First-principles data

* AlCo$_2$FeC [P4/mmm, no. 123], -1% biaxial strain in the (100) plane: PBEsol+DMFT maximum long-time d-shell magnetic moment in the paramagnetic phase 0.604 μ_B, maximum equal-time d-shell moment 1.805 μ_B, quasiparticle mass enhancement 1.843
* NbS [Cm, no. 8]: PBEsol+DMFT maximum long-time d-shell magnetic moment in the paramagnetic phase 0.081 μ_B, maximum equal-time d-shell moment 1.707 μ_B, quasiparticle mass enhancement 1.114